First-principles data

A15 Cr3Pt (Pm-3n) was studied in WC, where its density of states within about 0.2 eV of the Fermi level equals 1.430 states/eV per atom.
Within EAM (force field), Fe$_4$CoAl$_5$ (P4/mmm, #123) is found to have a lowest optical phonon at the zone centre (negative if imaginary) of 77.27 cm⁻¹.